First-principles data

According to r²SCAN, the Cr-Rh compound CrRh4 in I4/m (uniaxially strained by +0.5% along [100]) (remark: without LO-TO splitting) has a top optical phonon of 220 cm⁻¹.